When TiHfCN (space group R3m, no. 160) (+1.2% strain applied along the [1-100] axis) is calculated with DFT-PBE, the cell length a is 3.183 angstrom, the c-axis length is 15.37 angstrom, the volumetric mass density is 9.391 g/cm^3, the mean NN distance is 2.209 angstrom, the minimum distance from Ti to its nearest neighbors is 2.180 angstrom and the maximum first-shell bond length around titanium is 2.239 angstrom.

When Sr2SnTiO6 (space group P4/mmm) is calculated with DFT-PBE, the cell length a is 4.030 angstrom, the c-axis length is 8.026 angstrom, the volumetric mass density is 5.577 g/cm^3 and the mean NN distance is 2.147 angstrom.

When FePt3 (space group P4/mmm) (+1% biaxial strain in the (001) plane) is calculated with DFT-PBEsol, the cell length a is 3.905 angstrom, the c-axis length is 3.779 angstrom, the volumetric mass density is 18.48 g/cm^3, the mean NN distance is 2.717 angstrom, the minimum distance from Fe to its nearest neighbors is 2.717 angstrom and the maximum first-shell bond length around iron is 2.761 angstrom. In experiments on unstrained FePt3 (isoferroplatinum, Pm-3m), the density is 18.42 g/cm³ (calculated from X-ray cell).

When TaWMo2 (space group P2/m, no. 10) ((001) in-plane biaxial strain of +2%) is calculated with DFT-PBE, the cell length a is 2.842 angstrom, the lattice parameter b is 4.595 angstrom, the c-axis length is 5.232 angstrom, the volumetric mass density is 13.76 g/cm^3, the mean NN distance is 2.737 angstrom and the minimum distance from W to its nearest neighbors is 2.738 angstrom.